DFT results

a shorted capacitor of polar (Pca21) Hf0.5Zr0.5O2 (111) between Pt(111) electrodes, 6 cation planes thick, ordered alloy, fcc Pt strained to fit the film, abrupt single-domain model, polarization counted from cubic fluorite, with 1 O added for each outermost cation at its top interface; PBEsol on r2SCAN+rVV10 geometries (remark: not checked against measurements; an electrode reconstructed; such voltages were far off in lab checks, mostly with the wrong sign); built-in bias from the top-minus-bottom electron barrier difference at zero electric displacement 0.60 V